First-principles data

| Compound | Space group | Functional | Result |
|---|---|---|---|
| CsI3Ni | P63/mmc | r2SCAN+rVV10 | calculated direct band gap 1.26 eV |
| LuO3V perovskite | - | r2SCAN | magnetic moment 0.4 μ_B/atom |
| Li2Mg | I4/mmm | r2SCAN | magnetic moment 0.0 μ_B/atom |
| monoclinic monocalcium gallate | - | r2SCAN | calculated direct band gap 3.79 eV |
| cubic perovskite Cl3RbSr | - | r2SCAN0 | cell volume per atom 36 Å3/atom |
| AlLiO4Th | I-4 | the learned potential PET-MAD, at its own relaxed structure and not DFT's | volume V after geometry optimisation with a machine-learned force field 11.84 Å3/atom; MLFF-predicted E_form after MLFF relaxation -3.252 eV per atom; energy relative to competing phases from a machine-learning potential at its own optimized geometries 231 meV per atom |
| Pt5In6 | P4/mmm | PBE | formation energy -0.4 eV per atom |
| GaPtTh | P-62m | r2SCAN | ρ 12.94 g/cm³; E_hull (compound itself excluded from the hull) -42 meV per atom; E_coh 5.96 eV per atom; density of states at the Fermi level 0.35 per eV per atom |